Computed values

[r²SCAN] Y2PtCu3Al4 (#115): partial DOS of Y 4d states at EF per eV and Y atom = 0.83, partial DOS of Pt 5d states at EF per eV and Pt atom = 0.32, partial DOS of Cu 3d states at EF per eV and Cu atom = 0.10, partial DOS of Al 3p states at EF per eV and Al atom = 0.39
[r²SCAN] Ca2InGa2 (Cmmm): partial DOS of Ca 3d states at EF per eV and Ca atom = 0.34, partial DOS of In 5s states at EF per eV and In atom = 0.040, partial DOS of In 5p states at EF per eV and In atom = 0.42, partial DOS of Ga 4s states at EF per eV and Ga atom = 0.028, partial DOS of Ga 4p states at EF per eV and Ga atom = 0.38
[r²SCAN] CaCo2Ga3 (#63): partial DOS of Ca 3d states at EF per eV and Ca atom = 0.28, partial DOS of Co 3d states at EF per eV and Co atom = 0.87, partial DOS of Ga 4s states at EF per eV and Ga atom = 0.029, partial DOS of Ga 4p states at EF per eV and Ga atom = 0.29
[r²SCAN] Mg2CrIr5B2 (#127): partial DOS of Cr 3d states at EF per eV and Cr atom = 0.35, partial DOS of Ir 5d states at EF per eV and Ir atom = 0.19, partial DOS of B 2p states at EF per eV and B atom = 0.12
[r²SCAN] TaNbZn (#65): partial DOS of Ta 5d states at EF per eV and Ta atom = 0.47, partial DOS of Nb 4d states at EF per eV and Nb atom = 0.88, partial DOS of Zn 3d states at EF per eV and Zn atom = 0.014
[r²SCAN] GeNb4Se8 (#194): partial DOS of Ge 4s states at EF per eV and Ge atom = 0.011, partial DOS of Ge 4p states at EF per eV and Ge atom = 0.089, partial DOS of Nb 4d states at EF per eV and Nb atom = 0.85, partial DOS of Se 4p states at EF per eV and Se atom = 0.11
[r²SCAN] Pr7Co6Al7 (#127): partial DOS of Pr 5d states at EF per eV and Pr atom = 0.46, partial DOS of Co 3d states at EF per eV and Co atom = 0.51, partial DOS of Al 3p states at EF per eV and Al atom = 0.23
[r²SCAN] Ca9In4H (#87): partial DOS of Ca 3d states at EF per eV and Ca atom = 0.48, partial DOS of In 5s states at EF per eV and In atom = 0.017, partial DOS of In 5p states at EF per eV and In atom = 1.12, partial DOS of H 1s states at EF per eV and H atom = 0.007
[r²SCAN] La2Mg12Ag5 (#166): partial DOS of La 5d states at EF per eV and La atom = 1.73, partial DOS of La 4f states at EF per eV and La atom = 0.13, partial DOS of Ag 4d states at EF per eV and Ag atom = 0.034
[r²SCAN] Co3Pt2 (Fdd2): partial DOS of Co 3d states at EF per eV and Co atom = 0.94, partial DOS of Pt 5d states at EF per eV and Pt atom = 0.30
[r2SCAN+rVV10] NbSe5 (#63): partial DOS of Nb 4d states at EF per eV and Nb atom = 0.36, partial DOS of Se 4p states at EF per eV and Se atom = 0.20
[r²SCAN] YAuPb (F-43m): partial DOS of Y 4d states at EF per eV and Y atom = 0.070, partial DOS of Au 5d states at EF per eV and Au atom = 0.004, partial DOS of Pb 6s states at EF per eV and Pb atom = 0.00, partial DOS of Pb 6p states at EF per eV and Pb atom = 0.020
[r²SCAN] ZrCo2Ga3 (#191): partial DOS of Zr 4d states at EF per eV and Zr atom = 0.35, partial DOS of Co 3d states at EF per eV and Co atom = 0.65, partial DOS of Ga 4s states at EF per eV and Ga atom = 0.002, partial DOS of Ga 4p states at EF per eV and Ga atom = 0.11
[r²SCAN] Y3Fe2Ni7 (#166): partial DOS of Y 4d states at EF per eV and Y atom = 0.43, partial DOS of Fe 3d states at EF per eV and Fe atom = 0.82, partial DOS of Ni 3d states at EF per eV and Ni atom = 0.47
[r²SCAN] MgZn13 (#226): partial DOS of Zn 3d states at EF per eV and Zn atom = 0.003
[r²SCAN] BaAg2Al2 (P4/nmm): partial DOS of Ba 5d states at EF per eV and Ba atom = 0.74, partial DOS of Ag 4d states at EF per eV and Ag atom = 0.067, partial DOS of Al 3p states at EF per eV and Al atom = 0.86
[r²SCAN] BaCeCuS4 (#11): partial DOS of Ba 5d states at EF per eV and Ba atom = 0.007, partial DOS of Ce 5d states at EF per eV and Ce atom = 0.020, partial DOS of Ce 4f states at EF per eV and Ce atom = 0.83, partial DOS of Cu 3d states at EF per eV and Cu atom = 0.093, partial DOS of S 3p states at EF per eV and S atom = 0.087
[r²SCAN] Ca4PdIn3 (#123): partial DOS of Ca 3d states at EF per eV and Ca atom = 0.35, partial DOS of Pd 4d states at EF per eV and Pd atom = 0.13, partial DOS of In 5s states at EF per eV and In atom = 0.059, partial DOS of In 5p states at EF per eV and In atom = 0.55
[r²SCAN] Fe2RhCu (#139): partial DOS of Fe 3d states at EF per eV and Fe atom = 0.62, partial DOS of Rh 4d states at EF per eV and Rh atom = 0.35, partial DOS of Cu 3d states at EF per eV and Cu atom = 0.078
[r²SCAN] Pt5Ga2 (#62): partial DOS of Pt 5d states at EF per eV and Pt atom = 0.48, partial DOS of Ga 4s states at EF per eV and Ga atom = 0.060, partial DOS of Ga 4p states at EF per eV and Ga atom = 0.13
[r²SCAN] YPtGa5 (#123): partial DOS of Y 4d states at EF per eV and Y atom = 0.40, partial DOS of Pt 5d states at EF per eV and Pt atom = 0.20, partial DOS of Ga 4s states at EF per eV and Ga atom = 0.089, partial DOS of Ga 4p states at EF per eV and Ga atom = 0.25
[r²SCAN] Sr2Pd4BiSb3 (#115): partial DOS of Sr 4d states at EF per eV and Sr atom = 0.32, partial DOS of Pd 4d states at EF per eV and Pd atom = 0.26, partial DOS of Bi 6s states at EF per eV and Bi atom = 0.026, partial DOS of Bi 6p states at EF per eV and Bi atom = 0.39, partial DOS of Sb 5s states at EF per eV and Sb atom = 0.047, partial DOS of Sb 5p states at EF per eV and Sb atom = 0.46
[r²SCAN] Sc2CuAuC (P4/mmm): partial DOS of Sc 3d states at EF per eV and Sc atom = 0.70, partial DOS of Cu 3d states at EF per eV and Cu atom = 0.20, partial DOS of Au 5d states at EF per eV and Au atom = 0.045, partial DOS of C 2p states at EF per eV and C atom = 0.26
[r2SCAN+U] A-site-ordered BaYMn2O6 (#12): partial DOS of Ba 5d states at EF per eV and Ba atom = 0.004, partial DOS of Y 4d states at EF per eV and Y atom = 0.011, partial DOS of Mn 3d states at EF per eV and Mn atom = 0.33, partial DOS of O 2p states at EF per eV and O atom = 0.080
[r²SCAN] HfTi4Zn (P4/mmm): partial DOS of Hf 5d states at EF per eV and Hf atom = 1.43, partial DOS of Ti 3d states at EF per eV and Ti atom = 1.15, partial DOS of Zn 3d states at EF per eV and Zn atom = 0.018
[r²SCAN] AgGa8Al5 (#82): partial DOS of Ag 4d states at EF per eV and Ag atom = 0.055, partial DOS of Ga 4s states at EF per eV and Ga atom = 0.13, partial DOS of Ga 4p states at EF per eV and Ga atom = 0.22, partial DOS of Al 3p states at EF per eV and Al atom = 0.25
[r²SCAN] Sr3Mg4Sn4 (#71): partial DOS of Sr 4d states at EF per eV and Sr atom = 0.17, partial DOS of Sn 5s states at EF per eV and Sn atom = 0.013, partial DOS of Sn 5p states at EF per eV and Sn atom = 0.15
[r²SCAN] YTi2Ga2 (#139): partial DOS of Y 4d states at EF per eV and Y atom = 0.70, partial DOS of Ti 3d states at EF per eV and Ti atom = 1.12, partial DOS of Ga 4s states at EF per eV and Ga atom = 0.016, partial DOS of Ga 4p states at EF per eV and Ga atom = 0.29
[r²SCAN] Li3AmAs2 (#164): partial DOS of Am 6d states at EF per eV and Am atom = 0.20, partial DOS of Am 5f states at EF per eV and Am atom = 1.80, partial DOS of As 4s states at EF per eV and As atom = 0.008, partial DOS of As 4p states at EF per eV and As atom = 0.49
[r²SCAN] EuAgSeF (#129): partial DOS of Ag 4d states at EF per eV and Ag atom = 0.001, partial DOS of Eu 5d states at EF per eV and Eu atom = 0.004, partial DOS of Eu 4f states at EF per eV and Eu atom = 0.93, partial DOS of Se 4p states at EF per eV and Se atom = 0.008, partial DOS of F 2p states at EF per eV and F atom = 0.004
[r²SCAN] Sr5Zn5Ga2 (C2/m): partial DOS of Sr 4d states at EF per eV and Sr atom = 0.78, partial DOS of Zn 3d states at EF per eV and Zn atom = 0.008, partial DOS of Ga 4s states at EF per eV and Ga atom = 0.020, partial DOS of Ga 4p states at EF per eV and Ga atom = 1.04
[r²SCAN] FePd2Pt3 (Cmmm): partial DOS of Fe 3d states at EF per eV and Fe atom = 0.35, partial DOS of Pd 4d states at EF per eV and Pd atom = 0.64, partial DOS of Pt 5d states at EF per eV and Pt atom = 0.57